triclinic Ge₅SeS₅ in P1 was studied in HSE06 (remark: doubtful: it includes the strain energy of another functional's geometry), where its energy relative to the composition-weighted average of Ge₅Se₆ and Ge₅S₆ in their C2/m forms equals 2.221 meV per atom.